{"formula": "K2CoV2O7", "sg": "P-421m", "case": "F replacing O (next to 2 V), sublattice concentration 1/14", "xc": "PBEsol+U", "net spin magnetisation per cell [μB]": 7, "maximum site-projected spin moment [μB]": 2.727}
{"formula": "V2CGe", "sg": "R3m", "case": "(11-20) surface, 4.4 Å film", "xc": "PBEsol", "average DOS within approximately ±0.2 eV of the Fermi level [states/eV per atom]": 0.985}
{"formula": "BaCa4Zn", "sg": "P4/mmm", "xc": "PBEsol", "average DOS within approximately ±0.2 eV of the Fermi level [states/eV per atom]": 1.271, "shear modulus (VRH average) [GPa]": 10.78, "Hill Young's modulus EH [GPa]": 27.11, "c11 [GPa]": 38.31, "c12 [GPa]": 4.83, "c13 [GPa]": 13.76}
{"formula": "Y2GeCl2", "sg": "R-3m", "case": "sheet, 2 layers", "xc": "SevenNet-0+D3(BJ) (machine-learned potential)", "cleavage energy Ecl [J/m^2]": 0.29}
{"formula": "SiN2", "sg": "Pa-3", "case": "Mo replacing Si, sublattice concentration 1/16", "xc": "PBEsol+SOC", "net spin magnetisation per cell [μB]": 1.996, "maximum site-projected spin moment [μB]": 1.628, "highest atom-resolved orbital moment mL in absolute value [μB]": 0.024}
{"formula": "La3Zn2 (101)", "sg": "I4/mmm", "case": "t_film = 3.7 Å", "xc": "PBEsol", "surface energy [J/m^2]": 1.01}
{"formula": "GaSc2Al2N5", "sg": "C2/m", "xc": "r²SCAN", "hole eff. mass (directional harmonic avg.) [m_0]": 0.494}
{"formula": "Fe2Ni3Al3", "sg": "Amm2", "xc": "EAM (force field)", "θD^el [K]": 398.7}